Computed values

r²SCAN+rVV10 gives the etch step (*O)TiF3 + H2O(g) → *OH + TiF3(OH)(g) (H2O breaking the last Ti-O back bond; once the site has reacted with 2 HF; Ti in place of the reacting Si atom; the site also has a dative bond to *OH) on low-cristobalite SiO2(101) carrying 4.9 single silanol (≡Si–OH) sites per nm² (1.63 nm² cell) (remark: not checked against measurements) an adsorption energy E_ads before reaction (negative = exothermic) of -0.62 eV, an overall reaction energy (isolated reactants to isolated products) of 0.83 eV, a ΔE on going from isolated reactants to isolated products at the preferred site among those tested of 0.76 eV, an adsorbed product complex energy with respect to the isolated reactants of -0.35 eV and an energy required to desorb the volatile reaction product of 1.18 eV.